DFT results

Ba-Sr-Ca compound BaSr4Ca8 (C2/m), (110) surface, 15.5 Å film / HSE12 / N(E) within ~0.2 eV of EF: 0.902 states/eV per atom
aluminum telluride Al2Te3 (Cc), (010) surface, 6.3 Å film / r2SCAN / calculated electronic band gap: 1.38 eV; vs measured: bulk Al2Te3 (phase not stated): band gap 2.5 eV